Q: What does r²SCAN give for the (201) surface of Fe1 Ni1 P1 (space group P4/nmm)?
A: The E$_{surf}$ is 1.55 J m⁻².

Q: What does r²SCAN give for Ag1 C1 Ti2 (space group P4/nmm)?
A: The D$_{calc}$ is 6.41 g cm⁻³, the E$_{coh}$ is 5.46 eV per atom and the electronic DOS g(E$_F$) is 0.50 per eV per atom.

Task: estimate the HSE06 result for B4 K2 Mg5 N8 (space group C2/c).
Answer: calculated smallest direct gap 3.78 eV

Task: estimate the r²SCAN result for a neutral O vacancy in RbKW2O6 (space group Fm-3m) (O-rich).
Answer: defect formation enthalpy ΔH$_f$ 6.35 eV

Task: estimate the r²SCAN result for PdSe2 (space group Pa-3).
Answer: shear modulus of elasticity 13 GPa and E-modulus 38 GPa

Task: estimate the r²SCAN result for O5 Tl4 W1 (space group P4/n).
Answer: net magnetic moment μ 0.00 μB per atom

Q: What does r²SCAN give for the (113) surface of Cd2Zn4(NH2)3F9 (space group Cmc21)?
A: The E$_{surf}$ is 0.44 J m⁻².

Task: estimate the r²SCAN+rVV10 result for InBi3 (space group I-42d).
Answer: net magnetic moment μ 0.00 μB per atom